Computed values

Mn on the Ti site at the (011) twin boundary in C54 TiSi₂, one impurity atom per 1.13 nm², a being the shortest cell edge and c the longest; DFT-PBEsol (remark: not checked against measurements); segregation energy at the most stable site, relative to a substitutional site in bulk TiSi₂ (negative = favorable segregation) -0.02 eV